Computed values

Y replacing Zr (Y_Zr) in ordered Hf0.5Zr0.5O2 [I41/a] (on 1 of 4 sublattice sites) was studied in DFT-PBE, where its total spin moment per cell equals 0.992 μB and its largest single-site spin moment (m_max) equals 0.129 μB.
Pb substituting for Tl in Tl2SiF6 [Fm-3m] (1 in 8) was studied in DFT-PBE, where its total spin moment per cell equals 1 μB and its largest single-site spin moment (m_max) equals 0.213 μB.
A neutral N-site vacancy (V_N) (site 2 of 4) in alpha-N4Si3 [P31c] (28-atom host supercell) was studied in rSCAN, where its total spin moment per cell equals 1 μB and its largest single-site spin moment (m_max) equals 0.112 μB.
Within WC, Bi replacing Sn (Bi_Sn) (site 1 of 2) in HfO8Sn3 [Cmmm] (on 1 of 6 sublattice sites) (remark: doubtful) is found to have a total spin moment per cell of 0.229 μB and a largest single-site spin moment (m_max) of 0.042 μB.
Within DFT-PBEsol, As replacing Se (As_Se) in ordered MgS0.5Se0.5 [P-4m2] (on 1 of 8 sublattice sites) is found to have a total spin moment per cell of 0.998 μB and a largest single-site spin moment (m_max) of 0.288 μB.
A neutral Ge-site vacancy (V_Ge) (site 3 of 4) in ordered Ge0.25Si0.75 [P3m1] (48-atom host supercell) was studied in DFT-PBEsol (remark: doubtful), where its total spin moment per cell equals 0.480 μB and its largest single-site spin moment (m_max) equals 0.039 μB.
Within PBE+D3(BJ), Sb substituting for Te in Ga4TeSe3 [P3m1] (1 in 4) (remark: doubtful: the moment doesn't fit the electron count, so bands are partly filled on this k-mesh) is found to have a total spin moment per cell of 0.549 μB and a largest single-site spin moment (m_max) of 0.102 μB.
Within LAK, Sc substituting for W in WMoS4 [P-6m2] (1 in 4) (remark: doubtful: the moment doesn't fit the electron count, so bands are partly filled on this k-mesh) is found to have a total spin moment per cell of 2.065 μB and a largest single-site spin moment (m_max) of 0.483 μB.
S replacing Cl (S_Cl) in ordered Na3OBr0.5Cl0.5 [Fm-3m] (on 1 of 4 sublattice sites) was studied in DFT-PBEsol, where its total spin moment per cell equals 0.997 μB and its largest single-site spin moment (m_max) equals 0.130 μB.
A neutral Zr-site vacancy (V_Zr) in Hf2Se6Zr [P-3m1] (36-atom host supercell) was studied in PBE+D3(BJ) (remark: doubtful: the moment doesn't fit the electron count, so bands are partly filled on this k-mesh), where its total spin moment per cell equals 0.667 μB and its largest single-site spin moment (m_max) equals 0.081 μB.
Within PBEsol+D3(BJ), P substituting for O in a sheet of SnO2 (12.5% P) is found to have a total spin moment per cell of 1 μB and a largest single-site spin moment (m_max) of 0.564 μB.
Br replacing S (Br_S) (6-fold site) in a sheet of Bi2GeS2Te2 (on 1 of 8 sublattice sites) was studied in DFT-PBEsol (remark: doubtful: the moment doesn't fit the electron count, so bands are partly filled on this k-mesh), where its total spin moment per cell equals 0.585 μB and its largest single-site spin moment (m_max) equals 0.017 μB.
Within DFT-r2SCAN, Ti replacing In (Ti_In) in alpha-CuInSe2 (with 25% titanium) is found to have a total spin moment per cell of 0.979 μB and a largest single-site spin moment (m_max) of 0.804 μB.
Al replacing Si (Al_Si) (site 2 of 3) in ordered Sn1.5Si1.5N4 [Pm] (on 1 of 6 sublattice sites) was studied in DFT-PBEsol (remark: doubtful: the moment doesn't fit the electron count, so bands are partly filled on this k-mesh), where its total spin moment per cell equals 0.788 μB and its largest single-site spin moment (m_max) equals 0.097 μB.
Sb replacing Si (Sb_Si) (site 1 of 2) in O8ScSi2Ta [I-4m2] (on 1 of 6 sublattice sites) was studied in DFT-HSE06 (remark: doubtful), where its total spin moment per cell equals 0.500 μB and its largest single-site spin moment (m_max) equals 0.118 μB.
Y replacing Ca (Y_Ca) in CaFH [F-43m] (on 1 of 8 sublattice sites) was studied in WC, where its total spin moment per cell equals 1 μB and its largest single-site spin moment (m_max) equals 0.291 μB.